Simulation summary

Be$_2$HgF$_6$ (C2/c, #15) by DFT-r2SCAN -> net moment 0.00 μB/atom
Pb2TeI2 (R-3m), temperature: 300, bands: hse06, carriers: holes, doping: 19 by phonons at Γ and the response to a field (r2SCAN+rVV10) -> static permittivity, as AMSET was given it 36.2, polar phonon's effective energy 15 meV